Simulation summary

When a (2 0 -1)-oriented VMo2S4 surface (space group C2/m) (outermost layer S, subsurface S and Mo) is calculated with r2SCAN, the Δz of surface S (positive away from the slab center) is 0.03 angstrom. When the (101) surface of ZrNiSi (space group Pnma) (ending in ZrSi over Zr) is calculated with r2SCAN, the Δz of surface Zr (positive away from the slab center) is -0.27 angstrom and the Δz of surface Si (positive away from the slab center) is -0.34 angstrom. We ran r2SCAN on the (102) surface of BaMg4Ge3 (space group P4/mmm) (ending in Mg over Ge) and found that its Δz of surface Mg (positive away from the slab center) is -0.33 angstrom. We ran r2SCAN on the (001) surface of Sr3Cu2Ga4 (space group C2/m) (ending in Ga over Sr) and found that its Δz of surface Ga (positive away from the slab center) is -0.19 angstrom.